Calculated properties

## orthorhombic As4 Hf1 Y3 [Cmmm, No. 65]
the Boltzmann equation for a metal (r²SCAN, scaled by Ziman's formula, with PBEsol's spin-orbit correction) results
Ziman resistivity ρ_e-ph at T = 77 K (r²SCAN plus SOC correction, if any): 3.06 micro-ohm cm

## Ti2TaC [C2/m]
the Boltzmann equation for a metal (r²SCAN, scaled by Ziman's formula, with PBEsol's spin-orbit correction) results
Ziman resistivity ρ_e-ph at T = 77 K (r²SCAN plus SOC correction, if any): 7.61 micro-ohm cm

## monoclinic hafnium tritelluride (HfTe3) [P21/m, No. 11]
the Boltzmann equation for a metal (r²SCAN, scaled by Ziman's formula, with PBEsol's spin-orbit correction) results
Ziman resistivity ρ_e-ph at T = 77 K (r²SCAN plus SOC correction, if any): 20.17 micro-ohm cm

## orthorhombic S1 Sb3 Sc4 [Cmmm, No. 65]
the Boltzmann equation for a metal (r²SCAN, scaled by Ziman's formula, with PBEsol's spin-orbit correction) results
Ziman resistivity ρ_e-ph at T = 77 K (r²SCAN plus SOC correction, if any): 3.77 micro-ohm cm